DFT results

At the LAK on r2SCAN geometries level, C-substituted SiGe (F-43m, Ge-site dopant fraction 6.25%, dopant concentration 1.5×10²¹ cm⁻³) (ordered alloy, periodic array of neutral dopants, at the undoped r2SCAN lattice, no spin-orbit coupling) (remark: not checked against measurements) shows a shift of the valence band maximum on doping, referenced to the host atomic cores of -0.024 eV, a retained spectral weight at the valence band maximum (VBM) of 92 %, a percentage contribution of carbon to the valence band maximum (VBM) of 2.3 %, a ΔE_CBM (doped minus undoped, host cores aligned) of -0.042 eV, an unfolded spectral weight of the conduction band minimum of 93 % and a projection of the CBM state onto C of 2.2 %. According to r2SCAN meta-GGA, Bi-substituted SiGe (F-43m, Si-site dopant fraction 6.25%, dopant concentration 1.5×10²¹ cm⁻³) (ordered alloy, periodic array of neutral dopants, at the undoped r2SCAN lattice, no spin-orbit coupling) (remark: not checked against measurements) has a shift of the valence band maximum on doping, referenced to the host atomic cores of -0.048 eV, a retained spectral weight at the valence band maximum (VBM) of 95 %, a percentage contribution of bismuth to the valence band maximum (VBM) of 5.7 %, a ΔE_CBM (doped minus undoped, host cores aligned) of -0.137 eV, an unfolded spectral weight of the conduction band minimum of 87 % and a projection of the CBM state onto Bi of 8.9 %.